Calculated properties

Q: What does r²SCAN give for an In atom (bonded to 5 O; 2.63 Å from the defect) at an O vacancy (charge +2; the missing O was bonded to 3 In and 1 Zn; nearest metals Zn at 2.1 Å, In at 2.3 Å, In at 2.4 Å, In at 2.6 Å and Ga at 3.8 Å) in amorphous 3:1:1 indium-gallium-zinc oxide (remark: not checked against measurements; a learned potential made the glass; without the cell's charged background, about 0.2 eV higher per unit of positive charge; with the core hole its sign may differ)?
A: The initial-state contribution to the In 1s binding energy shift from the average over In atoms in the defect-free film is 0.43 eV and the initial-state chemical shift of the In 1s XPS binding energy from the same atom's defect-free value is 0.51 eV.

Q: What does r²SCAN give for an In atom (bonded to 6 O; 2.77 Å from the defect) at interstitial H (charge -1; as a hydroxyl; nearest metals Ga at 2.5 Å, In at 2.7 Å, In at 2.8 Å, In at 3.0 Å and Ga at 3.0 Å) in amorphous In-Ga-Zn oxide (In:Ga:Zn = 2:3:1) (remark: not checked against measurements; a learned potential made the glass; it may ionize in a larger cell; metals trap two of the electrons, and in HSE06 such forms are almost never as stable as charge +1; without the cell's charged background, about 0.2 eV higher per unit of positive charge; with the core hole its sign may differ)?
A: The initial-state contribution to the In 1s binding energy shift from the average over In atoms in the defect-free film is 0.25 eV and the initial-state chemical shift of the In 1s XPS binding energy from the same atom's defect-free value is 0.11 eV.